{"compound": "Al3GeMn", "space_group": "Cm, no. 8", "method": "r²SCAN", "magnetization M [Bohr magnetons per atom]": 0.00}
{"compound": "GaNbMoO7", "space_group": "P-1", "method": "r2SCAN+rVV10", "magnetization M [Bohr magnetons per atom]": 0.00}
{"compound": "Li7SbTe2", "space_group": "Imm2, no. 44", "method": "r²SCAN", "magnetization M [Bohr magnetons per atom]": 0.00}
{"compound": "BaCrMnO6", "space_group": "Pmc2_1, no. 26", "method": "r2SCAN+U", "magnetization M [Bohr magnetons per atom]": 0.00}
{"compound": "Bi4Li2Se7", "space_group": "R-3m, no. 166", "method": "r2SCAN+D4", "magnetization M [Bohr magnetons per atom]": 0.00}
{"compound": "BVW", "space_group": "Pnma, no. 62", "method": "r²SCAN", "magnetization M [Bohr magnetons per atom]": 0.00}
{"compound": "Al20Cu3Sb21", "space_group": "P3, no. 143", "method": "HSEsol", "magnetization M [Bohr magnetons per atom]": 0.00}
{"compound": "CoS2", "space_group": "P-3m1", "measured": "CoS2 (pyrite, Pa-3): saturation moment per atom 0.27 μB", "method": "r2SCAN+rVV10", "magnetization M [Bohr magnetons per atom]": 0.00}
{"compound": "BeCN2", "space_group": "Cmc21", "method": "r2SCAN+rVV10", "magnetization M [Bohr magnetons per atom]": 0.00}
{"compound": "HfMoO5", "space_group": "Pnma, no. 62", "method": "r2SCAN+rVV10", "magnetization M [Bohr magnetons per atom]": 0.00}
{"compound": "AmLa5PuTh8", "space_group": "P3m1, no. 156", "method": "r²SCAN", "magnetization M [Bohr magnetons per atom]": 0.00}
{"compound": "Ca4O5Sn", "space_group": "P4/n, no. 85", "method": "r²SCAN", "magnetization M [Bohr magnetons per atom]": 0.00}
{"compound": "Ga2N4NiZr", "space_group": "Pmmm, no. 47", "method": "r²SCAN", "remark": "the magnetic order is undecided", "magnetization M [Bohr magnetons per atom]": 0.07}
{"compound": "NbO4Zr", "space_group": "P-1, no. 2", "method": "r²SCAN", "magnetization M [Bohr magnetons per atom]": 0.17}
{"compound": "InN", "space_group": "F-43m", "method": "r²SCAN", "magnetization M [Bohr magnetons per atom]": 0.00}
{"compound": "Bi2SeSi2", "space_group": "P2/m, no. 10", "method": "r2SCAN+rVV10", "magnetization M [Bohr magnetons per atom]": 0.00}
{"compound": "B6Co2F3NO12", "space_group": "P3, no. 143", "method": "r2SCAN+U+rVV10", "remark": "the magnetic order is undecided", "magnetization M [Bohr magnetons per atom]": 0.25}
{"compound": "Hf2Si3Bi2", "space_group": "P21/m", "method": "r2SCAN+rVV10", "magnetization M [Bohr magnetons per atom]": 0.00}
{"compound": "GaO6Sb3", "space_group": "P-1, no. 2", "method": "r²SCAN", "magnetization M [Bohr magnetons per atom]": 0.00}
{"compound": "CuO4Sc2", "space_group": "P2_12_12_1, no. 19", "method": "r²SCAN", "magnetization M [Bohr magnetons per atom]": 0.00}
{"compound": "Si8C7ONH", "space_group": "R3m", "method": "r²SCAN", "magnetization M [Bohr magnetons per atom]": 0.00}
{"compound": "W4Zn3", "space_group": "R-3m, no. 166", "method": "r²SCAN", "magnetization M [Bohr magnetons per atom]": 0.00}
{"compound": "Cu2V3W5", "space_group": "P4mm, no. 99", "method": "r²SCAN", "magnetization M [Bohr magnetons per atom]": 0.00}
{"compound": "barium dicarbide", "space_group": "R-3m, no. 166", "method": "r²SCAN", "remark": "the magnetic order is undecided", "magnetization M [Bohr magnetons per atom]": 0.05}